Simulation summary

## Fe6PtPdNi4 (space group P4mm, tetragonal), Ag substitutional on Ni (Ag_Ni) (site 1 of 4), 25% Ag
TM results
electronic DOS in a window of about ±0.4 eV centered on the Fermi energy: 0.736 states/eV per atom
spin polarization around the Fermi energy: -53.84 %
total spin moment m_s of the cell: 19.29 μB
max. atomic spin moment m_s: 2.843 μB

## SrPt4Ge12 (space group Im-3, cubic), Ga substitutional on Ge (Ga_Ge), 1 in 24
hybrid DFT (HSE06) results
remark: doubtful: this method may have relaxed the cell to another structure than the given one
electronic DOS in a window of about ±0.4 eV centered on the Fermi energy: 0.397 states/eV per atom

## Fe4IrCoSi2 (space group P-4m2, tetragonal)
DFT (r2SCAN) results
electronic DOS in a window of about ±0.4 eV centered on the Fermi energy: 0.397 states/eV per atom
spin polarization around the Fermi energy: 6.41 %
max. atomic spin moment m_s: 2.889 μB

## Ru2Al3 (space group I4/mmm, tetragonal), As substitutional on Al (As_Al) (next to 9 Al and 5 Ru), 1 in 27
hybrid DFT (HSE06) results
electronic DOS in a window of about ±0.4 eV centered on the Fermi energy: 0.194 states/eV per atom

## TaPdZn2 (space group P4/mmm, tetragonal), neutral antisite Pd on the Ta sublattice (Pd_Ta), 32-atom cell
r²SCAN+SOC results
electronic DOS in a window of about ±0.4 eV centered on the Fermi energy: 0.447 states/eV per atom

## NiSi2 (space group Fm-3m), neutral Ni vacancy, 24-atom cell
WC results
electronic DOS in a window of about ±0.4 eV centered on the Fermi energy: 0.292 states/eV per atom

## La2RhNi8Al (space group Cmmm, orthorhombic), neutral La vacancy (V_La), 36-atom cell
DFT (PBEsol) results
electronic DOS in a window of about ±0.4 eV centered on the Fermi energy: 1.190 states/eV per atom

## CaCuO2 (space group P4/mmm), La substituting for Ca, 1 in 8
vdW-DF3-opt2 results
electronic DOS in a window of about ±0.4 eV centered on the Fermi energy: 0.163 states/eV per atom